{"compound": "Mn3Sn", "space_group": "P6_3/mmc, no. 194", "system": "at 2 gigapascals", "method": "LDA", "net magnetic moment μ [μ_B/atom]": 1.07}
{"compound": "Ba2RuFeO6", "space_group": "Fm-3m, no. 225", "method": "PBEsol+SOC", "net magnetic moment μ [μ_B/atom]": 0.46}